Simulation summary

Hg3 S1 Te2 (space group C2), ordered C2 structure with 48% unlike-atom pairs by MACE-MPA-0 (machine-learned potential) (remark: doubtful: a label or description may not fit the structure that was computed) => energy relative to the C2 order with 38% unlike pairs -1.675 meV/atom